Calculated properties

We ran DFT (r2SCAN) on Mn3Fe2Ge3 [P6_3/mcm] and found that its bulk modulus K is 113 GPa.
When ordered V3Ge0.5Si0.5 [Pm-3] is calculated with DFT (r2SCAN), the bulk modulus K is 201 GPa.
We ran DFT (r2SCAN) on sodalite-type Sr4Al6WO16 [I-43m] and found that its bulk modulus K is 86 GPa.
When ordered AgGaSe0.5S1.5 [C2] is calculated with DFT (r2SCAN), the bulk modulus K is 65 GPa.
We ran r²SCAN+rVV10 on Sr2Zn3(PO4)2(TeO3)2 [P2_1/c] and found that its bulk modulus K is 77 GPa.
When silver selenate [Fddd] is calculated with r²SCAN+rVV10, the bulk modulus K is 72 GPa.
When GdCdPb2 [P4/mmm] is calculated with DFT (r2SCAN), the bulk modulus K is 57 GPa.
When La3AlGe [Pmc2_1] is calculated with DFT (r2SCAN), the bulk modulus K is 48 GPa.